Computed values

With scalar-relativistic LDA, we obtain for an isolated pair of neutral Si and Tc atoms (lowest electronic state found, relative to the separate atoms) (remark: not checked against measurements) an interaction energy (0.5 Å apart) of 1133.5 eV, an interaction energy (0.6 Å apart) of 642.3 eV, an interaction energy (0.7 Å apart) of 392.0 eV, an interaction energy (0.8 Å apart) of 247.3 eV, an interaction energy (0.9 Å apart) of 156.0 eV and an interaction energy (1 Å apart) of 96.75 eV.
Calculations on the reaction MoOCl4 → MoOCl3* + Cl* at a full inhibitor layer of acetic acid (bound by AcOH → C2H3O* + O* + ½ H2; 3.9 per nm²) on bare Mo(110) (1.54 nm² cell, gas at 10 Pa) with transition-state theory on optB88-vdW//r2SCAN+rVV10 (remark: not checked against measurements; from a constrained structure, not a true saddle; other bonds change too; with estimated vibrations) yield a log10 of the reverse rate constant in s⁻¹ (400 °C) of 3.3.
Calculations on the gas-phase dissociative electron attachment e⁻ + EtCOOH → CH2C(O)OH⁻ + CH3 (parent molecule: propionic acid) with B2GP-PLYP-D3(BJ)//ωB97X-D3(BJ) (remark: not checked against measurements) yield a thermochemical threshold energy at 0 K of 1.87 eV.
With r2SCAN+rVV10, we obtain for antipolar Pbca ZrO2 doped with 12.5 cat.% Si that successively fills adjacent cation planes perpendicular to the b axis of the polar phase (supercell of Zr28Si4O64, σij = 0 for all components) an effective coordination number of Si of 4.3, a mean bond length of Si of 1.702 Å, an effective coordination number of Zr of 6.6, a mean bond length of Zr of 2.143 Å, an effective coordination number of O of 2.8 and a mean bond length of O of 2.035 Å.
Calculations on Zn_Sn in rutile SnO2 (lowest-energy configuration for each charge state) with DFT (r2SCAN) (remark: not checked against measurements) yield a relaxation volume (charge -2, Fermi level at the valence band top) of 2.4 Å³, a relaxation volume (charge -2, Fermi level at the conduction band bottom) of -14.7 Å³, a slope of the formation energy with tensile biaxial strain in the (001) plane (charge -2, Fermi level at the valence band top) of -56 meV/% and a slope of the formation energy with tensile strain under uniaxial stress along [100] (charge -2, Fermi level at the valence band top) of -11 meV/%.
With r2SCAN+rVV10, we obtain for Pb-substituted Ruddlesden-Popper Sr2TiO4 (4 Pb on Sr sites per 4 f.u.) (lowest in energy of the arrangements tried, relaxed to σij = 0, P21/m space group) (remark: not checked against measurements) a share of O in the valence band edge of 0.76, a share of Pb in the valence band edge of 0.22, a share of Ti in the conduction band edge of 0.86 and a share of O in the conduction band edge of 0.11.
Calculations on an O atom (bonded to 1 In and 2 Zn at 1.92 to 2.01 Å) in amorphous mixed oxide of indium, gallium and zinc in the atomic proportions 1:3:2 (melt-quench model no. 1, without defects) with HSE06 on r2SCAN geometries (remark: such values missed their lab check; a learned potential made the glass) yield a quadrupole coupling C_Q of ¹⁷O of 5.51 MHz.
Calculations on a shorted capacitor of wurtzite AlN (0001) between NbN(110) electrodes (8 cation planes thick, rock-salt NbN strained to fit the film, abrupt single-domain model) with RPBE on r2SCAN+rVV10 geometries (remark: the same calculation in r2SCAN+rVV10 missed its lab check; includes any change in the interface's bonding) yield a change in the electron barrier on polarization switching (pointing away from the electrode minus toward it) of 0.66 eV.
Calculations on planar-constrained hexagonal h-Al0.67Sc0.33N with 16.7% of the cations replaced by La (lattice-matched in plane to wurtzite (0001), biaxially strained by -2%, one SQS supercell (Al24Sc16La8N48)) with HSE06 on r2SCAN+rVV10 geometries (remark: not checked against measurements) yield an energy relative to the wurtzite film of 339.0 meV per formula unit.
With r2SCAN-D4//ωB97X-D3(BJ), we obtain for the gas-phase dissociation GeH3(tBu) → GeH3 + tBu (remark: not checked against measurements) a bond dissociation energy at 0 K of 2.63 eV.
Calculations on a Ga atom (bonded to 4 O; 3.63 Å from the defect) at an O vacancy (charge +2; the missing O was bonded to 2 In and 1 Ga; nearest metals Ga at 1.7 Å, In at 2.5 Å, In at 2.7 Å, Zn at 3.1 Å and In at 3.4 Å) in a-InGaZnO4 at a low density of 4.75 g/cm³ with DFT (r2SCAN) (remark: such values missed their lab check; a learned potential made the glass) yield a quadrupole coupling C_Q of ⁷¹Ga of -28.2 MHz and a field-gradient asymmetry η of 0.23.
Calculations on the elementary step CH3C(CH)C(CH2)(CH3)O* + O* → CH3C(C)C(CH2)(CH3)O* + OH* on Ru(0001) with rev-vdW-DF2 yield a C-H distance in the transition state (breaking bond) of 1.46 Å, a H-O distance in the transition state (forming bond) of 1.32 Å, a magnitude of the transition state's imaginary frequency (rigid slab) of 1567 cm-1, a net Bader charge on the adsorbate in the transition state of -1.79 e and a zero-point correction to the forward barrier of -0.12 eV.
With ωB97M-V/SMD//B3LYP-D4, we obtain for the H3PO4-aided reaction of Si(NH2)F2-N(SiH3)2 (SiN cluster model) with liquid water to break the Si-N bond (microsolvated by 3 extra waters, 1 mol/L etchant, associative route) (remark: this method missed its lab check) an electronic energy of the product complex relative to the separated reactants of -113.8 kJ/mol.
Calculations on amorphous SiBCN with 8% H and one added In atom (EF − E_VBM = Eg/2) with DFT (r2SCAN) (remark: not checked against measurements; the glass is a bond-switching model; the guest binds to a flaw of the glass in some cells) yield a most stable charge state of 1 e.
With r2SCAN ΔSCF on r2SCAN+rVV10 geometries, we obtain for a Si atom (in C3H9Si; bonded to 3 C, and to O of the surface) of the adsorbed product of the step O-H* + SiMe3(NMe2) → O-SiMe3* + HNMe2 on hydroxylated m-HfO2(-111) with terminal and bridging OH coverages of 2.3 and 2.3 nm⁻² (surface coverage 0.76 nm⁻²) (remark: not checked against measurements; the product may have lower forms) a core-level Si 2p3/2 binding-energy shift (relative to Si bonded to N and 3 C in gaseous SiMe3(NMe2)) of 0.10 eV, an initial-state part of the Si 2p3/2 shift (relative to Si bonded to N and 3 C in gaseous SiMe3(NMe2)) of 1.02 eV and a final-state (screening) part of the Si 2p3/2 shift (relative to Si bonded to N and 3 C in gaseous SiMe3(NMe2)) of -0.92 eV.
With DFT (r2SCAN), we obtain for a periodically ordered alloy containing 1 B_Si per 32 Si lattice sites in Si (Fd-3m, no. 227) (charge-neutral Si31B cell with I-43m symmetry) a mean lattice constant a (of the host's cell) of 5.389 Å and a volume change per B atom (from the pure host) of -18.0 Å³.